optB88-vdW//r2SCAN+rVV10 run on Ru (0001), bare, reaction [C2H5O]* + Hf(OtBu)4 → OtBu* + [C2H5O]Hf(OtBu)3 (Hf(OtBu)4 = tetrakis(tert-butoxo)hafnium) at a full inhibitor layer of ethanol (bound by EtOH → C2H5O* + ½ H2; 5.7 per nm²), less one molecule per cell,, 1.57 nm² cell (remark: not checked against measurements; an unconfirmed saddle) finished: ΔETS (vs. separated reactants) = 1.00 eV, ΔE‡ (from the adsorbed state) = 2.18 eV
HSE06 on r2SCAN geometries run on amorphous ternary oxide containing gallium and zinc in a mole ratio of 1 to 5, Zn atom (with a share of the trapped electrons; neighbours O at 1.95, 1.98 and 2.37 Å; nearest metal Zn at 2.41 Å; 2.38 Å from the defect) at interstitial H (charge -1; as a hydroxyl; nearest metals Zn at 2.4 Å, Zn at 2.4 Å, Zn at 2.6 Å, Zn at 2.6 Å and Zn at 2.7 Å) (remark: such values missed their lab check; a learned potential made the glass; metals trap two of the electrons, and in HSE06 such forms are almost never as stable as charge +1; includes a lasting rearrangement of the glass) finished: ⁶⁷Zn NQCC (C_Q) = 35.2 MHz, quadrupolar asymmetry = 0.66